Computed values

ZnAgTm (Pnma) by DFT (r2SCAN) → crystallographic density D<sub>x</sub> 9.51 g/cm^3, ΔE vs. competing phases 47 meV/atom, Fermi-level density of states 0.59 per eV per atom
Ti3Tc2Si3C (P63/mcm) by DFT (r2SCAN) → crystallographic density D<sub>x</sub> 6.13 g/cm^3, ΔE vs. competing phases 64 meV/atom, cohesion energy 6.14 eV atom⁻¹, Fermi-level density of states 0.63 per eV per atom
cupric sulfide (CuS) (F-43m) by DFT (PBEsol) → crystallographic density D<sub>x</sub> 4.72 g/cm^3, Fermi-level density of states 0.80 per eV per atom [measured: CuS (covellite, P63/mmc): density = 4.67 g/cm³]
AlYC (Cmcm) by r2SCAN+rVV10 → crystallographic density D<sub>x</sub> 4.35 g/cm^3, ΔE vs. competing phases 4 meV/atom, cohesion energy 5.79 eV atom⁻¹, Fermi-level density of states 0.12 per eV per atom